amorphous InGaZnO4, O atom (bonded to 1 In, 2 Ga and 1 Zn; 2.72 Å from the defect) at an O vacancy holding one H (charge +1; as H on metal; the missing O was bonded to 2 Ga and 1 Zn; nearest metals Zn at 2.2 Å, Ga at 2.2 Å, Ga at 2.4 Å, Zn at 2.8 Å and Ga at 3.2 Å) by HSE06 on r2SCAN geometries (remark: such values missed their lab check; a learned potential made the glass) => ¹⁷O QCC (C_Q) 3.33 MHz
amorphous In-Zn mixed oxide with a molar In-to-Zn ratio of 2:1, O atom (bonded to 3 In; 3.22 Å from the defect) at interstitial H (charge +1; as a hydroxyl; nearest metals Zn at 2.3 Å, In at 2.6 Å, In at 2.7 Å, In at 2.8 Å and In at 2.8 Å) by HSE06 on r2SCAN geometries (remark: such values missed their lab check; a learned potential made the glass) => ¹⁷O QCC (C_Q) -4.44 MHz
amorphous In-Ga-Zn oxide (In:Ga:Zn = 2:3:1), O atom (bonded to 1 In and 3 Ga; 2.63 Å from the defect) at interstitial H (charge -1; as a hydroxyl; nearest metals Ga at 2.5 Å, In at 2.5 Å, Ga at 2.6 Å, Ga at 3.0 Å and Ga at 3.0 Å) by r²SCAN (remark: such values missed their lab check; a learned potential made the glass; it may ionize in a larger cell; metals trap two of the electrons, and in HSE06 such forms are almost never as stable as charge +1) => ¹⁷O QCC (C_Q) 3.52 MHz, asymmetry ηQ of the quadrupole coupling tensor 0.82
amorphous Ga2O3 (a-Ga2O3), O atom (bonded to 3 Ga at 1.84 to 1.92 Å) (the 3rd highest in coupling of 3 such), quenched sample no. 4, free of defects by HSE06 on r2SCAN geometries (remark: such values missed their lab check; a learned potential made the glass) => ¹⁷O QCC (C_Q) 3.89 MHz
amorphous Ga-Zn mixed oxide with a molar Ga-to-Zn ratio of 1:1, O atom (bonded to 1 Ga and 2 Zn; to 2 Ga and 1 Zn without the defect; 1.66 Å from the defect) at an O vacancy (charge +2; the missing O was bonded to 1 Ga and 2 Zn; nearest metals Ga at 1.8 Å, Zn at 2.1 Å, Zn at 2.2 Å, Ga at 3.2 Å and Zn at 3.5 Å) by r²SCAN (remark: such values missed their lab check; a learned potential made the glass) => ¹⁷O QCC (C_Q) 5.22 MHz, asymmetry ηQ of the quadrupole coupling tensor 0.60
a-InGaZnO (In:Ga:Zn = 1:3:2), O atom (bonded to 1 In, 2 Ga and 1 Zn; to 2 Ga and 1 Zn without the defect; 2.84 Å from the defect) at an O vacancy holding two H (charge +2; as one H on metal and a hydroxyl; the missing O was bonded to 2 Ga and 1 Zn; nearest metals Ga at 1.9 Å, Ga at 2.0 Å, Zn at 2.9 Å, Ga at 3.3 Å and Ga at 3.3 Å) by LAK on r2SCAN geometries (remark: such values missed their lab check; a learned potential made the glass) => ¹⁷O QCC (C_Q) -3.63 MHz
amorphous In-Ga mixed oxide with a molar In-to-Ga ratio of 1:2, O atom (bonded to 2 In and 2 Ga; 2.32 Å from the defect) at an O vacancy (charge 0; the missing O was bonded to 1 In and 2 Ga; nearest metals Ga at 1.4 Å, Ga at 2.0 Å, In at 2.1 Å, Ga at 3.4 Å and Ga at 3.4 Å) by LAK on r2SCAN geometries (remark: such values missed their lab check; a learned potential made the glass) => ¹⁷O QCC (C_Q) -4.20 MHz
amorphous In-Ga-Zn oxide (In:Ga:Zn = 2:2:1), O atom (bonded to 3 In and 1 Ga; to 2 In and 1 Ga without the defect; 2.71 Å from the defect) at interstitial H (charge -1; as H on metal; nearest metals In at 1.9 Å, In at 2.0 Å, Ga at 2.8 Å, Ga at 3.0 Å and In at 3.3 Å) by LAK on r2SCAN geometries (remark: such values missed their lab check; a learned potential made the glass; usually not the lowest form at this charge) => ¹⁷O QCC (C_Q) -2.11 MHz
amorphous In-Zn mixed oxide with a molar In-to-Zn ratio of 1:3, O atom (bonded to 1 In and 3 Zn; 3.86 Å from the defect) at interstitial H (charge +1; as a hydroxyl; nearest metals Zn at 2.5 Å, Zn at 2.5 Å, Zn at 2.5 Å, Zn at 2.6 Å and Zn at 2.7 Å) by LAK on r2SCAN geometries (remark: such values missed their lab check; a learned potential made the glass) => ¹⁷O QCC (C_Q) -1.53 MHz
a-InGaZnO (In:Ga:Zn = 2:1:3), O atom (bonded to 1 In, 1 Ga and 1 Zn at 1.92 to 2.10 Å), quenched sample no. 1, free of defects by HSE06 on r2SCAN geometries (remark: such values missed their lab check; a learned potential made the glass) => ¹⁷O QCC (C_Q) -3.62 MHz
amorphous In-Ga mixed oxide with a molar In-to-Ga ratio of 1:1, O atom (bonded to 2 In and 2 Ga; 3.70 Å from the defect) at interstitial H (charge -1; as H on metal; nearest metals Ga at 1.8 Å, In at 2.0 Å, In at 2.7 Å, In at 3.1 Å and In at 3.4 Å) by LAK on r2SCAN geometries (remark: such values missed their lab check; a learned potential made the glass; usually not the lowest form at this charge; includes a lasting rearrangement of the glass) => ¹⁷O QCC (C_Q) 2.27 MHz
a-InGaZnO (In:Ga:Zn = 5:1:3), O atom (bonded to 3 In and 1 Zn; 3.20 Å from the defect) at an O vacancy (charge +2; the missing O was bonded to 2 In and 1 Zn; nearest metals Zn at 2.2 Å, In at 2.3 Å, In at 2.7 Å, Zn at 3.2 Å and In at 3.3 Å) by LAK on r2SCAN geometries (remark: such values missed their lab check; a learned potential made the glass) => ¹⁷O QCC (C_Q) 2.17 MHz
a-InGaZnO (In:Ga:Zn = 4:2:3), O atom (bonded to 3 In; 2.57 Å from the defect) at interstitial H (charge -1; as a hydroxyl; nearest metals In at 2.3 Å, In at 2.5 Å, Zn at 2.5 Å, In at 2.6 Å and In at 2.8 Å) by HSE06 on r2SCAN geometries (remark: such values missed their lab check; a learned potential made the glass; metals trap two of the electrons, and in HSE06 such forms are almost never as stable as charge +1) => ¹⁷O QCC (C_Q) 4.13 MHz
a-InGaZnO (In:Ga:Zn = 10:1:1), O atom (bonded to 2 In and 1 Ga; 2.65 Å from the defect) at interstitial H (charge -1; as H on metal; nearest metals In at 1.8 Å, In at 2.7 Å, In at 2.7 Å, In at 3.1 Å and In at 3.1 Å) by LAK on r2SCAN geometries (remark: such values missed their lab check; a learned potential made the glass; usually not the lowest form at this charge) => ¹⁷O QCC (C_Q) 4.61 MHz
a-InGaZnO (In:Ga:Zn = 1:4:1), O atom (bonded to 2 Ga and 1 Zn at 1.84 to 1.91 Å), quenched sample no. 1, free of defects by r²SCAN (remark: such values missed their lab check; a learned potential made the glass) => ¹⁷O QCC (C_Q) 5.10 MHz, asymmetry ηQ of the quadrupole coupling tensor 0.42
amorphous In-Ga-Zn oxide (In:Ga:Zn = 2:1:1), O atom (bonded to 2 In and 1 Zn; 3.47 Å from the defect) at an O vacancy holding one H (charge -1; as H on metal; the missing O was bonded to 1 In, 1 Ga and 2 Zn; nearest metals In at 1.8 Å, Zn at 2.0 Å, Zn at 2.3 Å, Ga at 2.7 Å and Ga at 3.5 Å) by LAK on r2SCAN geometries (remark: such values missed their lab check; a learned potential made the glass; it may ionize in a larger cell; metals trap two of the electrons, and in HSE06 such forms are almost never as stable as charge +1) => ¹⁷O QCC (C_Q) 4.04 MHz
a-InGaZnO (In:Ga:Zn = 3:1:2), O atom (bonded to 3 In and 1 Zn; to 2 In and 1 Zn without the defect; 3.06 Å from the defect) at an O vacancy holding one H (charge +1; as H on metal; the missing O was bonded to 3 In and 1 Ga; nearest metals In at 2.0 Å, In at 2.2 Å, In at 2.3 Å, Ga at 2.8 Å and Zn at 3.2 Å) by r²SCAN (remark: such values missed their lab check; a learned potential made the glass; the sign means little, as η is near 1) => ¹⁷O QCC (C_Q) 2.89 MHz, asymmetry ηQ of the quadrupole coupling tensor 0.94
a-InGaZnO (In:Ga:Zn = 1:1:2), O atom (bonded to 3 In and 1 Zn at 2.01 to 2.19 Å), quenched sample no. 3, free of defects by LAK on r2SCAN geometries (remark: such values missed their lab check; a learned potential made the glass) => ¹⁷O QCC (C_Q) -1.32 MHz
amorphous In-Ga mixed oxide with a molar In-to-Ga ratio of 3:1, O atom (bonded to 3 In; to 3 In and 1 Ga without the defect; 3.00 Å from the defect) at interstitial H (charge -1; as a hydroxyl; nearest metals In at 2.6 Å, In at 2.6 Å, In at 2.6 Å, In at 2.8 Å and In at 3.1 Å) by HSE06 on r2SCAN geometries (remark: such values missed their lab check; a learned potential made the glass; it may ionize in a larger cell; metals trap two of the electrons, and in HSE06 such forms are almost never as stable as charge +1; includes a lasting rearrangement of the glass) => ¹⁷O QCC (C_Q) 3.40 MHz
amorphous In-Ga mixed oxide with a molar In-to-Ga ratio of 1:5, O atom (bonded to 2 In and 1 Ga; 3.58 Å from the defect) at an O vacancy holding one H (charge +1; as H on metal; the missing O was bonded to 1 In and 3 Ga; nearest metals Ga at 2.0 Å, In at 2.3 Å, Ga at 2.4 Å, Ga at 2.9 Å and In at 3.6 Å) by LAK on r2SCAN geometries (remark: such values missed their lab check; a learned potential made the glass) => ¹⁷O QCC (C_Q) 5.08 MHz
a-InGaZnO (In:Ga:Zn = 1:3:6), O atom (bonded to 1 In, 2 Ga and 1 Zn; 2.71 Å from the defect) at interstitial H (charge +1; as a hydroxyl; nearest metals Ga at 2.4 Å, Zn at 2.4 Å, Ga at 2.6 Å, In at 2.9 Å and Ga at 3.1 Å) by HSE06 on r2SCAN geometries (remark: such values missed their lab check; a learned potential made the glass) => ¹⁷O QCC (C_Q) 2.51 MHz
a-InGaZnO (In:Ga:Zn = 5:1:6), O atom (bonded to 1 In, 1 Ga and 2 Zn; 2.89 Å from the defect) at interstitial H (charge +1; as a hydroxyl; nearest metals Zn at 2.4 Å, Zn at 2.6 Å, In at 2.7 Å, In at 2.9 Å and Zn at 3.0 Å) by LAK on r2SCAN geometries (remark: such values missed their lab check; a learned potential made the glass) => ¹⁷O QCC (C_Q) -2.16 MHz